Simulation summary

## Fe2Zr5Sb in I4/mcm, #140
r2SCAN meta-GGA results
formation energy: -0.24 eV per atom